Calculated properties

Compound & System & Functional & Remark & Result \\
\hline
amorphous RuO$_2$ film on Ru(0001) bearing 3.8 OH/nm² (model of the native oxide on Ru) & reaction O-H* + Ru(EtCp)2 → O-Ru(EtCp)* + EtCpH (Ru(EtCp)2 = bis(ethylcyclopentadienyl)ruthenium) at a full inhibitor layer of bis(dimethylamino)dimethylsilane (bound by SiMe2(NMe2)2 + H* → SiC4H12N* + C2H7N; 1.9 per nm²), less one molecule per cell,, cell footprint 1.57 nm² & r2SCAN+rVV10 & not checked against measurements; its electronic state is in doubt; one patch of a glass that a learned potential made & activation barrier from the adsorbed state 1.49 eV \\
amorphous Si$_3$N$_4$ slab terminated by F (4.3 per nm²) and NH (4.3 per nm²) & reaction F* + Hf(OtBu)4 → OtBu* + HfF(OtBu)3 (Hf(OtBu)4 = tetrakis(tert-butoxo)hafnium), cell footprint 1.16 nm² & rev-vdW-DF2//r2SCAN+rVV10 & r2SCAN+rVV10 missed its lab check on barriers; crowded by its periodic images; its edge-sharing tetrahedra may be unusually reactive; one patch of a glass that a learned potential made; the slab has a lower form & activation barrier from the adsorbed state 1.30 eV; energy of the transition state with respect to the separated reactants 0.21 eV \\
amorphous WO3 with 4.1 OH per nm² (a model of tungsten's native oxide), carrying the product of O-H* + Ru(dmpd)2 → O-Ru(dmpd)* + Hdmpd & reaction Ru(dmpd)* + H2 → RuH(dmpd)* + H* (with that H on an atom that held the fragment), cell footprint 1.46 nm² & HSE06-D3(BJ)//r2SCAN+rVV10 & not checked against measurements; an unconfirmed saddle; its electronic state is in doubt; one patch of a glass that a learned potential made; the path was followed in a higher electronic state; the precursor's own reaction is doubtful & activation barrier from the adsorbed state 1.68 eV; energy of the transition state with respect to the separated reactants 1.10 eV \\
α-cristobalite SiO2(101) with 4.9 Si-H per nm² & reaction Si-H* + Hf(MeCp)2Me(OMe) → Si-OMe* + HfH(MeCp)2Me (Hf(MeCp)2Me(OMe) = methoxo(methyl)bis(methylcyclopentadienyl)hafnium), 1.63 nm² cell & ωB97M-V//r2SCAN+rVV10 & r2SCAN+rVV10 missed its lab check on barriers; a lower path may exist & activation barrier from the adsorbed state 1.04 eV; energy of the transition state with respect to the separated reactants 0.31 eV \\
clean (0001) facet of Ru & reaction Co(iPr-amd)2 → Co(iPr-amd)* + iPr-amd* (Co(iPr-amd)2 = bis(N,N'-diisopropylacetamidinato)cobalt), cell footprint 1.57 nm² & RPBE//r2SCAN+rVV10 & r2SCAN+rVV10 missed its lab check on barriers; a higher saddle may lie on the way; crowded by its periodic images; the adsorbed molecule has a nearly broken bond & activation barrier from the adsorbed state -0.51 eV \\
amorphous MoO3 with 4.1 OH per nm² (a model of molybdenum's native oxide), carrying the product of O-H* + Ru(acac)3 → O-Ru(acac)2* + Hacac & reaction Ru(acac)2* + H2 → RuH(acac)* + Hacac, cell footprint 1.46 nm² & optB88-vdW//r2SCAN+rVV10 & not checked against measurements; one patch of a glass that a learned potential made; the precursor's own reaction is doubtful & activation barrier from the adsorbed state 1.43 eV; energy of the transition state with respect to the separated reactants 1.32 eV; reaction energy before product desorption, relative to the separated reactants 0.09 eV; reaction energy including product desorption, relative to the separated reactants 2.18 eV; energy required to desorb the gaseous product 2.08 eV \\
bare Pt(111) & reaction C6H17N2Si* + H2O → SiMe2(NMe2)2 + OH* at a full inhibitor layer of bis(dimethylamino)dimethylsilane (bound by SiMe2(NMe2)2 → SiC6H17N2* + ½ H2; 1.2 per nm²), 1.67 nm² cell & RPBE//r2SCAN+rVV10 & r2SCAN+rVV10 missed its lab check on layers' densities and losses & activation barrier from the adsorbed state 2.02 eV; energy of the transition state with respect to the separated reactants 1.89 eV; reaction energy before product desorption, relative to the separated reactants 0.81 eV; reaction energy including product desorption, relative to the separated reactants -0.73 eV; energy required to desorb the gaseous product -1.54 eV \\
clean (111) facet of Cu & reaction C3H4F3S* → C3H4F3* + S* at a full inhibitor layer of CF3C2H4SH (bound by CF3C2H4SH → C3H4SF3* + ½ H2; 6.1 per nm²), cell footprint 1.48 nm² & rev-vdW-DF2//r2SCAN+rVV10 & r2SCAN+rVV10 missed its lab check on layers' densities and losses; a structure isn't fully relaxed & energy barrier 1.43 eV \\
(3 OH + 1 H$_2$O) per 4 top Ga atoms on GaN(0001) & reaction Mo(CO)6 → Mo(CO)5* + CO, cell footprint 1.05 nm² & r2SCAN+rVV10 & this method missed its lab check on barriers; the polar slab has an unscreened field; the slab has a lower form & activation barrier from the adsorbed state 1.36 eV; energy of the transition state with respect to the separated reactants 0.92 eV \\
bare TiN(100) & reaction C6H9* + H2 → BuCCH + H* at a full inhibitor layer of 1-hexyne (bound by BuCCH → C6H9* + ½ H2; 5.6 per nm²), 1.78 nm² cell & RPBE//r2SCAN+rVV10 & r2SCAN+rVV10 missed its lab check on layers' densities and losses & activation barrier from the adsorbed state 0.82 eV; energy of the transition state with respect to the separated reactants 0.89 eV; reaction energy before product desorption, relative to the separated reactants 0.88 eV; reaction energy including product desorption, relative to the separated reactants -0.07 eV; net reaction energy with reactants and products at infinite separation and the surface annealed -0.84 eV; energy required to desorb the gaseous product -0.96 eV \\
a-HfO$_2$ with a surface OH coverage of 6.7 per nm² & reaction C8H18O3P* + H2O → OctPO3H2 + OH* at a full inhibitor layer of octylphosphonic acid (bound by OctPO3H2 + OH* → PC8H17O3* + H* + H2O; 5.0 per nm²), cell footprint 1.19 nm² & r2SCAN+rVV10 & this method missed its lab check on layers' densities and losses; a higher saddle may lie on the way; an unconfirmed saddle; one patch of a glass that a learned potential made; other bonds change too; the top comes before the co-reactant splits & activation barrier from the adsorbed state 0.83 eV; energy of the transition state with respect to the separated reactants 0.53 eV \\
H/Si$_{0.5}$Ge$_{0.5}$(100)-(2×1) (two H per dimer, one on each atom) & reaction Si-H* + HfCp(NMe2)3 → Si-Hf(C5H5)(NMe2)2* + HNMe2 (HfCp(NMe2)3 = (cyclopentadienyl)tris(dimethylamido)hafnium), cell footprint 1.22 nm² & HSE06-D3(BJ)//r2SCAN+rVV10 & r2SCAN+rVV10 missed its lab check on barriers; one random arrangement of the alloy & activation barrier from the adsorbed state 0.54 eV; energy of the transition state with respect to the separated reactants -0.29 eV \\
bare cubic TaN(100), distorted & reaction HfCp2Cl2 → C10H9Cl2Hf* + H* (by C-H scission, with the H going to the surface's N; HfCp2Cl2 = dichlorobis(cyclopentadienyl)hafnium), 1.54 nm² cell & optB88-vdW//r2SCAN+rVV10 & r2SCAN+rVV10 missed its lab check on barriers; a structure isn't fully relaxed; its electronic state is in doubt; the ideal slab's distortion is peculiar to this cell & activation barrier from the adsorbed state 0.80 eV; energy of the transition state with respect to the separated reactants -1.64 eV \\
clean (111) facet of Rh & reaction Ru(EtCp)2 → Ru(EtCp)* + EtCp* (Ru(EtCp)2 = bis(ethylcyclopentadienyl)ruthenium) at a full inhibitor layer of (dimethylamino)trimethylsilane (bound by SiMe3(NMe2) → SiC5H14N* + ½ H2; 2.0 per nm²), less one molecule per cell,, cell footprint 0.99 nm² & r2SCAN+rVV10 & not checked against measurements; crowded by its periodic images; from a constrained structure, not a true saddle; r2SCAN+rVV10's magnetism here may be an artefact & activation barrier from the adsorbed state 1.32 eV \\
hydroxylated wurtzite ZnO(0001), with 5.6 bridging OH per nm² & reaction Mo(CO)6 → MoC6O6* (in which the surface's O-H bond parts), 1.08 nm² cell & rev-vdW-DF2//r2SCAN+rVV10 & r2SCAN+rVV10 missed its lab check on barriers; the polar slab has an unscreened field & activation barrier from the adsorbed state 0.24 eV; energy of the transition state with respect to the separated reactants -0.08 eV \\
bare W(110) & reaction C9H13O3Si* + H2O → SiPh(OMe)3 + OH* at a full inhibitor layer of trimethoxy(phenyl)silane (bound by SiPh(OMe)3 → SiC9H13O3* + ½ H2; 1.3 per nm²), 1.48 nm² cell & optB88-vdW//r2SCAN+rVV10 & r2SCAN+rVV10 missed its lab check on layers' densities and losses; a higher saddle may lie on the way; crowded by its periodic images; includes a rearrangement of the surface; some of the layer's molecules broke further as it was packed & activation barrier from the adsorbed state 0.91 eV \\
clean NiAl(110) & reaction HfCp(NMe2)3 → C11H22HfN3* + H* (by C-H scission; HfCp(NMe2)3 = (cyclopentadienyl)tris(dimethylamido)hafnium), cell footprint 0.92 nm² & r2SCAN+rVV10 & this method missed its lab check on barriers; crowded by its periodic images & activation barrier from the adsorbed state 1.24 eV \\
amorphous Si$_2$N$_2$O functionalized with NH$_2$ at 1.7/nm², OH at 3.4/nm² and NH at 3.4/nm² & reaction N-H* + Hf(OtBu)4 → N-Hf(OtBu)3* + tBuOH (Hf(OtBu)4 = tetrakis(tert-butoxo)hafnium), cell footprint 1.18 nm² & rev-vdW-DF2//r2SCAN+rVV10 & r2SCAN+rVV10 missed its lab check on barriers; a lower, reacted state exists; crowded by its periodic images; its edge-sharing tetrahedra may be unusually reactive; one patch of a glass that a learned potential made; the slab has a lower form & activation barrier from the adsorbed state 0.64 eV \\
amorphous Ta$_2$O$_5$ carrying chemisorbed O-MoO$_2$(acac)* (from MoO$_2$(acac)2 + O-H*, Hacac eliminated), 4.7 OH per nm² & reaction MoO2(acac)* + H2 → MoHO2* + Hacac, cell footprint 1.27 nm² & rev-vdW-DF2//r2SCAN+rVV10 & not checked against measurements; one patch of a glass that a learned potential made; the precursor's own reaction is doubtful; the reference surface relaxed to a lower form; the slab has a lower form & activation barrier from the adsorbed state 1.34 eV; energy of the transition state with respect to the separated reactants 1.24 eV; reaction energy before product desorption, relative to the separated reactants 0.16 eV; reaction energy including product desorption, relative to the separated reactants 1.56 eV; energy required to desorb the gaseous product 1.40 eV \\
clean (110) facet of Mo & reaction C4H11OSi* → CH3* + C3H8OSi* at a full inhibitor layer of methoxytrimethylsilane (bound by SiMe3(OMe) → SiC4H11O* + ½ H2; 2.6 per nm²), cell footprint 1.54 nm² & rev-vdW-DF2//r2SCAN+rVV10 & r2SCAN+rVV10 missed its lab check on layers' densities and losses; a higher saddle may lie on the way; other bonds change too & energy barrier 0.72 eV \\
AlN(0001), with NH2 on three in four of the top Al atoms and NH3 on the rest, carrying the product of Mo(PhEt)2 → Mo(PhEt)* + PhEt & reaction Mo(PhEt)* + H2 → Mo(H2)* + PhEt (with the co-reactant's H-H bond parted), cell footprint 1.00 nm² & r2SCAN+rVV10 & not checked against measurements; a lower path may exist; from a constrained structure, not a true saddle; its electronic state is in doubt; the polar slab has an unscreened field; the precursor's own reaction is doubtful & activation barrier from the adsorbed state 0.76 eV; energy of the transition state with respect to the separated reactants 0.68 eV \\
Si(100)-(2×1), with one H on each dimer atom & reaction Si-H* + Mo(NtBu)2(NMe2)2 → Si-(Mo(NtBu)2(NMe2)2·H)* (Mo(NtBu)2(NMe2)2 = bis(tert-butylimido)bis(dimethylamido)molybdenum), 2.36 nm² cell & optB88-vdW//r2SCAN+rVV10 & r2SCAN+rVV10 missed its lab check on barriers & activation barrier from the adsorbed state 1.11 eV; energy of the transition state with respect to the separated reactants 0.23 eV \\
pristine C54-TiSi$_2$(001) & reaction Hf(MeCp)2Me(OMe) → C14H19HfO* + H* (by C-H scission; Hf(MeCp)2Me(OMe) = methoxo(methyl)bis(methylcyclopentadienyl)hafnium), cell footprint 1.57 nm² & r2SCAN+rVV10 & this method missed its lab check on barriers; a lower, reacted state exists; the saddle may be that of another motion; the slab has a lower form & activation barrier from the adsorbed state 0.22 eV \\
hydroxylated ($\bar{1}$11) surface of monoclinic ZrO$_2$, with 4.5 bridging OH groups per nm² & reaction O-H* + MoO2(acac)2 → O-MoO(OH)(acac)2* (MoO2(acac)2 = bis(acetylacetonato)dioxomolybdenum), cell footprint 1.33 nm² & r2SCAN+rVV10 & this method missed its lab check on barriers; crowded by its periodic images; includes a rearrangement of the surface & activation barrier from the adsorbed state 1.50 eV \\